First-principles data

CaTaIr (100) surface (#129), film 8.9 angstroms in thickness
functional: GGA-PBEsol
surface energy: 1.71 J/m2